Calculated properties

According to G₀W₀@r²SCAN + r²SCAN+rVV10 relaxation energies, the molybdenum interstitial (Mo$_{i}$) in orthorhombic antimony selenide (remark: a lower state may be missing; less sure for a partly filled d or f shell; a charge may not be stable; an unsure finite-size correction; not converged with the cell's size; not checked against measurements) has a transition level ε(+6/+5) measured from the VBM of 0.27 eV.
According to G₀W₀@r²SCAN + r²SCAN relaxation energies, the cobalt interstitial (Co$_{i}$) in AlInP$_2$ in P$\bar{4}$m2 (remark: a lower state may be missing; less sure for a partly filled d or f shell; a doubtful quasiparticle; not converged with the cell's size; not checked against measurements) has a transition level ε(0/−1) measured from the VBM of 2.06 eV.
At the HSE06 level, aluminum replacing germanium (AlGe) in alpha-quartz germanium dioxide (spin-polarized, total moment 1 μB at charge state 0 and 0 μB at charge state -1) shows a transition level ε(0/−1) measured from the VBM of 1.47 eV and a transition level ε(0/−1) measured down from the CBM of 4.11 eV.
At the r2SCAN level, Ge on Si's site next to Pt on Si's site in diamond cubic Si in Fd-3m (net spin 1 μB at charge +1 and 0 μB at charge 0) (remark: the spin is unsure; the pair isn't bound at some charges; this method missed its lab check) shows a transition level ε(+1/0) measured from the VBM of 0.25 eV and a transition level ε(+1/0) measured down from the CBM of 0.52 eV.
According to HSE06, gallium replacing titanium (GaTi) in rutile titanium dioxide (spin-polarized, total moment 2 μB at charge state +1 and 1 μB at charge state 0) (remark: depends on the cell's size; the host itself traps this carrier about as well) has a transition level ε(+1/0) measured from the VBM of 0.29 eV and a transition level ε(+1/0) measured down from the CBM of 3.13 eV.
At the HSE06 level, monolayer penta-PdSe$_2$ (free-standing) containing As_Se (remark: a charge is only barely stable; such values missed their lab check) shows a transition level ε(+1/0) measured from the VBM of 0.05 eV, a transition level ε(+1/0) measured down from the CBM of 2.17 eV and an ε(+1/0) vs. vacuum of -5.93 eV.
According to DD-RSH-CAM, molybdenum replacing aluminum (MoAl) in AlGa$_3$P$_4$ in P$\bar{4}$3m (alloy with ordered site occupancies) (remark: less sure for a partly filled d or f shell) has a transition level ε(+1/0) measured from the VBM of 1.18 eV, a transition level ε(+1/0) measured down from the CBM of 1.19 eV, a transition level ε(0/−1) measured from the VBM of 1.70 eV and a transition level ε(0/−1) measured down from the CBM of 0.68 eV.
At the r²SCAN with HSE06 band edges level, the hydrogen interstitial (H$_{i}$) in Zn$_3$MgSe$_4$ in P$\bar{4}$3m (alloy with ordered site occupancies) (remark: a lower state may be missing; the host's gap may be too narrow) shows a transition level ε(+1/−1) measured from the VBM of 1.74 eV and a transition level ε(+1/−1) measured down from the CBM of 0.90 eV.